Calculated properties

SCAN gives HfNi5 [F-43m] (+3% uniaxial strain along [110]) (remark: doubtful) a spin polarisation near the Fermi level of -48.53 % and a largest spin moment on one atom of 0.838 μB.
r2SCAN+rVV10 gives GeGa2Sb2Te7 [No. 156] a formation energy of -0.1 eV per atom.
LDA (VWN) gives NiO [No. 225] (remark: not the ground state; doubtful) a density of states within about 0.2 eV of the Fermi level of 0.990 states/eV per atom, a mean Fermi velocity of 4.025 10⁵ m/s and a largest spin moment on one atom of 0.000 μB. Experimentally, it has an ordered moment of 1.77 μB (for Ni).
DFT (PBEsol) predicts that Mg4Zn3O7 [No. 12] (C2/m ordered phase, 48% dissimilar pairs) has a calculated smallest direct gap of 2.570 eV.